Computed values

compound; symmetry; case; theory; remark; substitution energy E_sub [eV]
ZrTi3Si4; Pm; Nb substituting for Ti (site 2 of 3), 1 in 12; DFT (r2SCAN); -; 0.26
Ba2AgAuBi2; P-6m2; lead substituting for gold, substituted fraction x = 1/4; PET-OMat-S+D3(BJ) (machine-learned potential); -; 1.06
InGaAl2O6; R3; cadmium substituting for gallium, substituted fraction x = 1/4; DFT-PBEsol; -; 4.08
SnSi4C2Ge3; Cm; Bi substituting for Ge (site 3 of 3), 1 in 9; r2SCAN+D3(BJ)-ATM; doubtful: it includes the strain energy of another functional's geometry; 1.82
ZrTaNb2N4; P3m1; titanium substituting for tantalum, substituted fraction x = 1/4; DFT-PBEsol; -; -1.08
Sc3InN4; C2/m; Al substituting for In, 1 in 4; SCAN; doubtful: it includes the strain energy of another functional's geometry; -2.49
BaSnS2; P21/c; lanthanum substituting for barium, substituted fraction x = 1/8; PBE+D3(BJ); doubtful: it includes the strain energy of another functional's geometry; 0.56
Cu2ZnSnS4; I-4; cadmium substituting for copper (site 2 of 2), substituted fraction x = 1/8; PET-MAD-S 1.6+D3(BJ) (machine-learned potential); -; -0.06